MACE-MPA-0 (machine-learned potential) run on SnMg3Hf4O12 (Im-3) finished: minimum optical phonon frequency ω_min at the Γ point (imaginary modes negative) = -120.2 cm^-1
PET-OMat-S (machine-learned potential) run on Heusler TiCo2Mn finished: ΔHf = -0.30 eV atom⁻¹
PBE run on W2ReO9 (Cmmm), -0.75% uniaxial strain along [100] finished: energy relative to the unstrained structure = 0.587 meV atom⁻¹, uniaxial stress σ (positive in tension) = -1.643 GPa
PBE run on Y2RuAlO6 (Fm-3m), external pressure of 20 GPa finished: mean atomic volume = 10.2 Å³/atom
r2SCAN run on TiTaNb2Rh4 (Amm2) finished: calculated band gap = 0.00 eV
PET-OMat-S (machine-learned potential) run on ScTl3C3 (P63/mmc) (remark: without LO-TO splitting) finished: top zone-centre optical mode = 511 cm^-1
PBEsol run on YGa2InN4 (I-4m2) finished: density ρ = 7.108 g cm⁻³, average nearest-neighbor distance = 2.062 Å, lattice parameter a = 4.665 Å, c-axis length = 8.570 Å, average distance from the Ga site to its 6 nearest neighbors = 2.219 Å
PBEsol run on WMoSe4, nanosheet, biaxially strained in plane by +2% finished: average nearest-neighbor distance = 2.531 Å, thickness t measured between outermost atomic centres = 3.291 Å, shortest W nearest-neighbour distance = 2.529 Å, maximum distance from W to its first-shell neighbors = 2.534 Å
SevenNet-l3i5 (machine-learned potential) run on LaBiSc2O6 (P3m1) (remark: without LO-TO splitting) finished: top zone-centre optical mode = 578 cm^-1
LDA run on GeBiSbSe4, nanosheet finished: average nearest-neighbor distance = 2.764 Å, thickness t measured between outermost atomic centres = 10.28 Å, lattice parameter a = 3.965 Å, mean radius of the first coordination shell around the selenium site = 2.867 Å
PBE run on RbLaSi4 (Pmmm) finished: mean atomic volume = 27.6 Å³/atom
LDA run on Cr2AlBi (P21), (001) plane strained biaxially by +3%, remaining dimensions unchanged finished: mean density of states in a window of roughly ±0.2 eV centred on EF = 1.134 states/eV per atom, spin polarisation of the electronic states near the Fermi level = 33.61 %, maximum site-projected spin moment = 1.152 μ_B, mean in-plane normal stress in the tension-positive convention = 7.798 GPa